Simulation summary

compound  case  method  remark  result
elementary step CH3C(CH2)CH2* → CH3C(CH)CH2* + H* on the Al/Cu-terminated θ-CuAl2(101) surface  -  harmonic transition-state theory on r2SCAN+rVV10//rev-vdW-DF2  the same calculation in rev-vdW-DF2 missed its lab check on barriers; the surface itself rearranges  log10 k_fwd (s⁻¹) at 200 °C 2.9; log10 k_fwd (s⁻¹) at 300 °C 4.6; log10 k_fwd (s⁻¹) at 400 °C 5.9
reaction Si3H8* → SiH3SiH2SiH2* + H* on Si-terminated C54-TiSi2(111) precovered with 3.9 (Cp) per nm²  A = 1.82 nm²  harmonic transition-state theory on optB88-vdW//rev-vdW-DF2  the same calculation in rev-vdW-DF2 missed its lab check on clean surfaces' barriers; it may split as it lands; the layer has a lower arrangement that the search missed; the barrier may be too high, as the path starts above the reactants' lowest state; the barrier may be too low, as DFT didn't follow the whole path  log10 k_fwd (s⁻¹) at 200 °C -6.7; log10 k_fwd (s⁻¹) at 300 °C -3.5; log10 k_fwd (s⁻¹) at 400 °C -1.2
the reaction NiCl2* → NiCl* + Cl* on Ni/Si-terminated NiSi(111) precovered with 2.6 H per nm²  1.16 nm² cell  harmonic transition-state theory on RPBE//rev-vdW-DF2  the layer rearranges into a higher form than its reference, and a lower one may exist; it may split as it lands  log10 k_fwd (s⁻¹) at 200 °C 7.3; log10 k_fwd (s⁻¹) at 300 °C 8.2; log10 k_fwd (s⁻¹) at 400 °C 8.9
reaction Hf(HN(CH3)2)(N(CH3)2)3(NH2)* → Hf(N(CH3)2)3(NH2)* + HN(CH3)2* on Hf/N-terminated HfN(100)  -  harmonic transition-state theory on rev-vdW-DF2  this method missed its lab check on barriers  log10 k_fwd (s⁻¹) at 200 °C 5.5; log10 k_fwd (s⁻¹) at 300 °C 6.8; log10 k_fwd (s⁻¹) at 400 °C 7.7; log10 of the reverse rate constant in s⁻¹ at 300 °C, per site at unit coverages -0.9
elementary step Rh(CH2CHCH2)2* + H* → Rh(CH2CHCH2)* + CH3CHCH2* on Rh(100)  -  harmonic transition-state theory on RPBE//rev-vdW-DF2  the saddle is only one stage's, and another may be higher; DFT didn't follow the whole path  log10 of the forward rate constant in site⁻¹ s⁻¹ at 200 °C and unit coverages 3.8; log10 of the forward rate constant in site⁻¹ s⁻¹ at 300 °C and unit coverages 5.4; log10 of the forward rate constant in site⁻¹ s⁻¹ at 400 °C and unit coverages 6.5; log10 of the reverse rate constant in s⁻¹ at 300 °C, per site at unit coverages 6.5
reaction ZrCl2* → ZrCl* + Cl* on Al-terminated D023-ZrAl3(110)  -  harmonic transition-state theory on r2SCAN+rVV10//rev-vdW-DF2  the same calculation in rev-vdW-DF2 missed its lab check on barriers  log10 k_fwd (s⁻¹) at 200 °C 4.4; log10 k_fwd (s⁻¹) at 300 °C 5.8; log10 k_fwd (s⁻¹) at 400 °C 6.8; log10 of the reverse rate constant in s⁻¹ at 300 °C, per site at unit coverages 7.0
the reaction AlH(CH3)2* → AlH(CH3)* + CH3* on Al/Ir-terminated IrAl(110) precovered with 9.8 F per nm²  1.02 nm² cell  harmonic transition-state theory on r2SCAN+rVV10//rev-vdW-DF2  the same calculation in rev-vdW-DF2 missed its lab check on clean surfaces' barriers; the surface itself rearranges; the layer rearranges into a higher form than its reference, and a lower one may exist; an adsorbed state may be short-lived; it may split as it lands; the layer has a lower arrangement that the search missed; the saddle has no imaginary mode on a rigid slab; the search may have missed a lower arrangement of the layer; may include a further rebuilding of the surface  log10 k_fwd (s⁻¹) at 200 °C 9.9; log10 k_fwd (s⁻¹) at 300 °C 10.4; log10 k_fwd (s⁻¹) at 400 °C 10.7
I loss from SiH2I2* to give SiH2I* and I* on the Si-terminated (110) facet of Mo3Si already carrying 8.9 Si adatoms per nm²  A = 1.35 nm²  harmonic transition-state theory on optB88-vdW//rev-vdW-DF2  the same calculation in rev-vdW-DF2 missed its lab check on clean surfaces' barriers; DFT didn't follow the whole path  log10 k_fwd (s⁻¹) at 200 °C 8.2; log10 k_fwd (s⁻¹) at 300 °C 8.8; log10 k_fwd (s⁻¹) at 400 °C 9.2; log10 of the reverse rate constant in s⁻¹ at 300 °C, per site at unit coverages 1.2; base-10 logarithm of the reactive sticking coefficient at 300 °C -1.6